First-principles data

La/3-plane ZnS/GaP(110) with H at the La/ZnS interface was studied in PBEsol, where its log10 of the mid-gap state density equals 12.85 per eV and cm² and its interfacial separation energy equals 1.32 J/m2.
a contact with 3 atomic layers of BeTe sandwiched between Au and GaAs(110) was studied in PBEsol, where its log10 of the mid-gap state density equals 13.55 per eV and cm².
Pt on P on GaP(110) was studied in PBEsol, where its log10 of the mid-gap state density equals 14.24 per eV and cm² and its interfacial separation energy equals 1.67 J/m2.
Within PBEsol, the Rh/Si(110) interface with an interlayer of 3 atomic layers of AlP is found to have a log10 of the mid-gap state density of 13.17 per eV and cm² and an interfacial separation energy of 2.19 J/m2.
the Ca–Si–GaP(110) junction with 1 atomic planes of Si was studied in PBEsol, where its log10 of the mid-gap state density equals 13.73 per eV and cm² and its interfacial separation energy equals 2.58 J/m2.
Within PBEsol, the Al–Si–GaAs(110) junction with 3 atomic planes of Si is found to have a log10 of the mid-gap state density of 13.92 per eV and cm² and an interfacial separation energy of 2.09 J/m2.
Within PBEsol, the La/Si(110) interface with an interlayer of 2 atomic layers of AlP is found to have a log10 of the mid-gap state density of 14.21 per eV and cm² and an interfacial separation energy of 2.04 J/m2.